Calculated properties

With r2SCAN+rVV10//rev-vdW-DF2, we obtain for the reaction SiFN(CH3)2* → SiN(CH3)2* + F* on Ni-terminated δ-Ni2Si(100) (axes b < a < c) (remark: not checked against measurements) a reaction energy with each species adsorbed separately of 0.98 eV.
Calculations on LuCd3 in Cmcm (r2SCAN structure, axes c < a < b) with LAK + Boltzmann transport with a constant relaxation time (remark: the same calculation in r2SCAN missed its lab check on Hall coefficients for a constant mean free path; the mean Hall coefficient's sign depends on the scattering that is assumed) yield a 295 K ordinary Hall coeff. (low field, B along a, − for electrons, + for holes) of -1.10 ×10⁻¹⁰ m³/C, an initial slope dρ_H/dB of the ordinary Hall resistivity for B ∥ b at 295 K (negative if electron-like) of -0.423 ×10⁻¹⁰ m³/C, an ordinary Hall coefficient R0 in the low-field limit (T = 295 K, H ∥ c, negative for electrons) of -0.267 ×10⁻¹⁰ m³/C and an orientation-averaged normal Hall coefficient at 295 K (low field, negative for n-type conduction) of -0.595 ×10⁻¹⁰ m³/C.
Calculations on a freestanding (11-20) thin film (t = 1.76 nm) of TaN in #187 (12 monolayers) with r²SCAN (remark: not checked against measurements; magnetic here, unlike the bulk, perhaps spuriously) yield a formation energy per atom relative to the parent bulk crystal at 0 K of 0.257 eV/atom and an excess energy per unit nominal surface area at 0 K of 3.37 J m⁻².
Calculations on dissociative electron capture by gaseous POCl₃ to give PCl₃⁻ and atomic oxygen with CCSD(T)//ωB97X-D3(BJ) (remark: not checked against measurements) yield a thermochemical onset at 0 K of 3.98 eV.
With B3LYP-D4/C-PCM, we obtain for the first transition state of the Si-N bond-breaking wet-etch reaction of SiF₃-NHSiH₃ (SiN_x cluster model) with aqueous H₂PO₄⁻ (3 further explicit waters, etchant at 1 mol/L, associative path; at this point: Si-O forms) a length of the Si–N bond to the leaving group of 1.662 Å, an unsigned wavenumber of the imaginary mode of 32 cm-1, a bond-forming Si–O distance of 3.109 Å and an attack angle relative to the bond to the leaving group of 64 deg.
Calculations on substitutional N on the O site (N_O) in ZnO (charge +2, spin 1/2, about Cs symmetry, nucleus: Zn with 4 O at 1.92 to 2.00 Å, 2.68 Å from the atom with the most spin) with r2SCAN on HSE06 geometries (remark: this charge is never the stable one) yield a zinc-67 nuclear quadrupole coupling constant (NQCC) of 26.3 MHz and a spin density integrated over the atom's Voronoi cell of 0.003 electrons.
Calculations on the electron-induced dipolar dissociation of gaseous POI₂ into O⁻ and PI₂⁺ with CCSD(T)//ωB97X-D3(BJ) (remark: not checked against measurements) yield a thermochemical onset at 0 K of 11.49 eV.
Calculations on an O atom (neighbours Ga at 1.85 Å (which has 4 O), Ga at 1.87 Å (3 O), In at 2.19 Å (5 O); 2.65 Å from the defect) at an O vacancy (charge +1; the missing O was bonded to 3 In and 1 Ga; nearest metals Ga at 1.8 Å, In at 2.4 Å, In at 2.5 Å, In at 2.6 Å and Zn at 3.0 Å) in amorphous multicomponent oxide with In, Ga and Zn cations in a mole ratio of 1:3:2 with LAK on r2SCAN geometries (remark: not checked against measurements; a learned potential made the glass; this form is never the stable one in HSE06) yield a one-third of the trace of the ¹⁷O hyperfine tensor of -63.9 MHz, a smallest-magnitude principal component of the oxygen-17 hyperfine interaction of -55.3 MHz, an intermediate-magnitude ¹⁷O A-tensor principal component of -55.4 MHz and a ¹⁷O hyperfine coupling Azz (largest-magnitude principal value) of -81.1 MHz.
With r2SCAN+rVV10//rev-vdW-DF2, we obtain for the reaction chain-C6* → CCCC* + C2* on Si-terminated tetragonal WSi2(112) (chain-C6: a chain of bare carbon atoms) (remark: the same calculation in rev-vdW-DF2 missed its lab check) an activation energy from the adsorbed reactant of 2.48 eV.
Calculations on SiMe3(NEt2) adsorbed on amorphous Si2N2O with 1.7 NH2, 3.4 OH and 3.4 NH per nm² (non-dissociative adsorption, θ = 0.85 nm⁻²) with RPBE-D3//r2SCAN+rVV10 (remark: not checked against measurements; one small patch, and a learned potential made the glass; the surface is metastable, as it has a lower form) yield an adsorption energy (negative if bound) of -0.80 eV.
With optB88-vdW on rev-vdW-DF2 geometries, we obtain for an ordered monolayer of the thiol C11H24S (R-SH → RS* + H*, R = undecyl, H* on a surface anion) on bare monoclinic ZrO2(-111) (2.25 molecules per nm², 1 per cell) (remark: not checked against measurements) an energy of reaction per attached molecule starting from the unfunctionalised substrate and the gas (negative if downhill) of -2.68 eV.
With scalar-relativistic r2SCAN, we obtain for an isolated pair of neutral He atoms (lowest electronic state found, relative to the separate atoms) (remark: this method missed its lab check on noble gases' repulsion below 80 eV) an interaction energy ΔE_int at 0.25 Å of 88.20 eV, an interaction energy ΔE_int at 0.3 Å of 65.23 eV, an interaction energy ΔE_int at 0.35 Å of 50.82 eV, an interaction energy ΔE_int at 0.4 Å of 40.57 eV, an interaction energy ΔE_int at 0.45 Å of 32.94 eV and an interaction energy ΔE_int at 0.5 Å of 27.07 eV.
Calculations on the gas-phase reaction Ga(dmp)3 → Ga(dmp)2 + dmp (dmp: 3-dimethylaminopropyl) with PBE0-D3(BJ) (remark: not checked against measurements) yield an enthalpy of bond dissociation at 298 K of 297.0 kJ mol⁻¹ and an entropy of reaction, ΔS_rxn (T = 298 K, P = 1 bar) of 231 J/(mol K).
Calculations on the reactant complex of the gas-phase abstraction Ru(cymene)(chd) + H → Ru(cyclo[CH2CHCHCHCHCH])(cymene) + H2 (doublet; chd: 1,3-cyclohexadiene, cymene: p-cymene) with PW6B95-D3(BJ)//ωB97X-D3(BJ) (remark: not checked against measurements) yield a relative enthalpy ΔH at 298 K (isolated reactants taken as zero) of -77.8 kJ mol⁻¹.
Calculations on Al-terminated θ-CuAl2(100) with 7.8 O atoms per nm², deposited at random and annealed (avg. of 2 samples in a 115 Å² surface cell, top layer to next (Al) layer 1.09 Å as cut) with LAK + Boltzmann transport (remark: the same calculation in r2SCAN missed its lab check on pure metals; the bare face reconstructs in this cell) yield a non-specularity 1 − p of electron scattering (0 if specular) of 0.806, an excess resistivity × film thickness per surface, thick-film limit, mean over current directions of 11.98 μΩ cm nm, a Δρ·d per surface, thick-film limit, I ∥ [001] of 10.66 μΩ cm nm and a Δρ·d per surface, thick-film limit, I ∥ [010] of 13.31 μΩ cm nm.
With RPA on r2SCAN's orbitals, we obtain for an extra Na atom in porous organosilicate glass (SiCOH) with two methyl groups to three Si (charge +1, mean over cells) (remark: not checked against measurements; the glass is a bond-switching model; a saddle is unconfirmed; from 1 of 3 cells) a correction to the r2SCAN migration barrier, 10 Å from the minimum-energy site of -0.03 eV.
Calculations on P4mm-PbTiO₃ (bulk crystal) (unstrained) with r2SCAN+rVV10 (remark: not checked against measurements) yield an edge a of its 5-atom cell of 3.879 Å, an edge b of its 5-atom cell of 3.879 Å and an edge c of its 5-atom cell of 4.179 Å.
With optB88-vdW//rev-vdW-DF2, we obtain for CH₃OH* + Br* → CH₃O* + HBr* on Mo(110) (5.3 Br/nm² precoverage) (slab area 1.12 × 10⁻¹⁴ cm² per cell) (remark: the same calculation in rev-vdW-DF2 missed its lab check on clean surfaces' barriers) a change in apparent activation energy relative to the clean surface, both measured from the gas phase of 0.75 eV.
Calculations on the gas-phase dissociative electron attachment e⁻ + BMe(OEt) → B(OEt)⁻ (as loosely held pieces) + CH3 with PBE0-D3(BJ)//ωB97X-D3(BJ) (remark: not checked against measurements) yield a thermochemical onset at 0 K of 1.77 eV.
Calculations on the reaction O-H* + MoCl5 → O-MoCl4* + HCl at a full inhibitor layer of 1-octanethiol (bound by OctSH + OH* → C8H17S* + H2O; 4.5 per nm²) on amorphous Al₂O₃ surface bearing 7.2 OH groups per nm² (supercell area 1.11 nm², p_gas = 10 Pa) with transition-state theory on optB88-vdW//r2SCAN+rVV10 (remark: not checked against measurements; a higher saddle may lie on the way; from a constrained structure, not a true saddle; one patch of a glass that a learned potential made; the separated products may be too high; the slab has a lower form; with estimated vibrations) yield a log10(r_net / s⁻¹) per site at 250 °C, competing reactions neglected of -22.0, a log10(r_net / s⁻¹) per site at 400 °C, competing reactions neglected of -17.6 and a log10(r_net / s⁻¹) per site at 550 °C, competing reactions neglected of -14.8.
Calculations on solid-state SbF₃ (molecular crystal, space group Ama2, 2 formula units per primitive cell) with rev-vdW-DF2 (remark: this method missed its lab check on differences between like compounds; melting and decomposition are ignored; the crystal's bond lengths may be wrong, to judge by measurements; this functional's sublimation energies depend on the pseudopotentials) yield a log10 VP (Pa, 25 °C) of -4.8, a log10 VP (Pa, 150 °C) of 0.8, a log10 VP (Pa, 200 °C) of 2.2, a log10 VP (Pa, 250 °C) of 3.3 and a sublimation temperature at 1 Torr vapor pressure of 470 K.
Calculations on the surface reaction CH₃C(CH)CH_ads → CH₃C(C)CH_ads + H_ads on Al₃Sc(111), Al/Sc termination with r2SCAN+rVV10//rev-vdW-DF2 (remark: not checked against measurements) yield a reaction energy with each species adsorbed separately of 0.49 eV.
With HSE, we obtain for Sb on Ti's site in rutile TiO2 in P42/mnm (remark: this method missed its lab check on levels) a free-to-bound emission linewidth at room temperature (hole capture in charge state 0) of 0.64 eV.
Calculations on germanium-doped 4H-SiC (P6_3mc) with [Ge_C] = 7.6×10²⁰ cm⁻³ (1.56% of that sublattice) (neutral dopant in a periodic supercell, quasi-cubic site with 4 Si neighbors, undoped r2SCAN lattice parameters, 3m site symmetry, without SOC) with HSE06 on r2SCAN geometries (remark: not checked against measurements) yield a calculated EC − EV of the undoped host of 3.136 eV.
With DD-PBE0 on HSE06 geometries, we obtain for Mg on Si's site next to N on O's site in α-quartz SiO2 in P3221 (charge +2, spin 1/2, about C1 symmetry) a N↑ − N↓ summed over all Mg atoms of 0.00 electrons, a N↑ − N↓ summed over all N atoms of 0.80 electrons, a N↑ − N↓ summed over all O atoms of 0.17 electrons and a N↑ − N↓ summed over all Si atoms of 0.03 electrons.
Calculations on the gas-phase reaction Si3H8 → SiH3SiH + SiH4 with a collision-limit estimate on ωB97M(2)//PBE0-D3(BJ) with Lindemann falloff (remark: not checked against measurements) yield a decadic logarithm of the maximum rate coefficient in s⁻¹ at 300 °C in 100 Pa of N₂ of -2.8.
Calculations on a Zn atom (bonded to 4 O; 3.80 Å from the defect) at interstitial H (charge -1; as a hydroxyl; nearest metals Ga at 2.5 Å, Ga at 2.7 Å, In at 2.7 Å, Ga at 3.3 Å and Zn at 3.3 Å) in amorphous InGaZnO4 of low density (5.24 g/cm³) with HSE06 on r2SCAN geometries (remark: such values missed their lab check; a learned potential made the glass; metals trap two of the electrons, and in HSE06 such forms are almost never as stable as charge +1; includes a lasting rearrangement of the glass) yield a zinc-67 quadrupolar coupling C_Q of 40.3 MHz.
Calculations on an isolated pair of neutral He and Sn atoms (lowest electronic state found, relative to the separate atoms) with scalar-relativistic LDA (remark: not checked against measurements) yield an interaction energy ΔE_int at 1.4 Å of 3.640 eV, an interaction energy ΔE_int at 1.5 Å of 2.326 eV, an interaction energy ΔE_int at 1.6 Å of 1.473 eV, an interaction energy ΔE_int at 1.8 Å of 0.553 eV, an interaction energy ΔE_int at 2 Å of 0.159 eV and an interaction energy ΔE_int at 2.2 Å of -0.002 eV.
With DLPNO-CCSD(T)/CBS//B3LYP-D4 plus ωB97M-V/SMD solvation, we obtain for Si-O bond breaking by H2O in the water-solvated Si(OSiH₃)₂F-OSiH₃ cluster model of SiO₂ (pure water, 3 explicit water molecules added, via the associative pathway) (remark: this method missed its lab check) a ΔG_TS4 relative to the sum of the isolated reactants (Si-O scission, T = 25 °C) of 63.6 kJ mol⁻¹ and a relative Gibbs energy of the post-reaction complex (25 °C, separated reactants as zero) of 36.6 kJ mol⁻¹.
With PBE0-D3(BJ) on r2SCAN+rVV10 geometries, we obtain for the reaction As-Se + H2O → As-OH + H-Se of one molecule with one As-Se bond in amorphous As2Se3 (at one 2.52 Å bond picked for a low transition state, with the attacked As bonded to 3 Se, and the leaving Se to 2 As at an angle of 87° to the bond) (remark: not checked against measurements; a learned potential made the glass; includes a lasting rearrangement of the glass) an energy of the unreacted molecule adjacent to the bond vs. the isolated molecule and guest-free glass of -0.17 eV.
Calculations on a neutral He atom interacting with a neutral Ta atom in vacuum (lowest electronic state found, head-on collision, vs. center-of-mass energy) with scalar-relativistic r2SCAN (remark: not checked against measurements; lacks spin-orbit coupling, which matters here) yield a r_min(E = 1 eV) of 1.670 Å, a r_min(E = 3 eV) of 1.417 Å, a r_min(E = 10 eV) of 1.161 Å, a r_min(E = 30 eV) of 0.921 Å and a r_min(E = 100 eV) of 0.664 Å.
With optB86b-vdW, we obtain for an AbA-BcB-stacked parallel H-MoTe₂ bilayer (4 GPa out-of-plane compression, bottom-to-top site notation, anions capitalized) (remark: not checked against measurements) a vacuum-aligned VBM (upper-side vacuum) of -4.668 eV and a conduction band edge with respect to the vacuum level above the slab of -4.063 eV.